compound	symmetry	system	theory	remark	ΔE_sub [eV]
MoAl₅	P6₃22	substitutional Ge on the Al site (Ge_Al) (site 2 of 3), 1 in 30	PBEsol	-	0.33
K₂Mg₃SiP₄	C2	substitutional Cu on the Mg site (Cu_Mg) (site 1 of 3), 1 in 9	PET-MAD-S 1.6+D3(BJ) (machine-learned potential)	-	1.62
HfCrAs	P31m	substitutional Fe on the Cr site (Fe_Cr), 1 in 9	AM05	doubtful: it includes the strain energy of another functional's geometry	-0.38
GeSiO₄	Pmmm	substitutional S on the O site (S_O) (next to 3 Ge), 1 in 32	mBEEF	doubtful: it includes the strain energy of another functional's geometry	6.92
melilite-type Ba₂MgGe₂O₇	-	substitutional Cl on the O site (Cl_O) (next to 1 Ge), 1 in 14	PBEsol	-	3.14
Rh₂Cu₅	P1̄	substitutional Au on the Cu site (Au_Cu) (next to 8 Cu and 4 Rh), 1 in 20	r2SCAN+SOC	doubtful: it includes the strain energy of another functional's geometry	0.12
Sc4Au3Sn	R-3m	Ge substituting for Sn, 1 in 4	optB88-vdW	doubtful: it includes the strain energy of another functional's geometry	-0.49
YZnIn₂	P4/mmm	substitutional La on the Y site (La_Y), 1 in 8	r2SCAN	-	0.22
PtCoO2	R-3m	In substituting for Co, 1 in 7	r2SCAN	-	0.78
SnSi3	Pm	Pb substituting for Sn (site 3 of 3), 1 in 6	HSE06	-	0.69
LaPt6Ga4	P-6m2	Si substituting for Ga (9-fold site), 1 in 12	r2SCAN	-	-0.38
Ta₄Al₃	P6/mmm	substitutional vanadium on the Ta site (8-fold site), 1 in 16	mBEEF	doubtful: it includes the strain energy of another functional's geometry	-0.05